Simulation summary

With r2SCAN meta-GGA, we obtain for tetragonal Mg2TiO4 an average on-site force constant of Mg of 188 N/m, an average on-site force constant of Ti of 365 N/m and an average on-site force constant of O of 220 N/m.
Calculations on TlMnF4 (C2/c) with r²SCAN+U and HSE06 yield a frequency ω of the strongest infrared-active mode of 574 cm^-1, an IR intensity of the most intense mode of 616 km/mol, a total IR intensity of 1885 km/mol and a highest polar LO phonon frequency of 674 cm^-1.